{"compound": "a C vacancy near the interface of SiO2 on 4H-SiC(1-100)", "system": "5.6 Å into the 4H-SiC from interface 2, at a site bonded to 4 Si", "method": "HSE06", "remark": "one site in one model", "integrated spin density in charge state +2 [μB]": 0.00, "shortest Si-Si distance across the vacancy in charge state +2 [Å]": 3.24}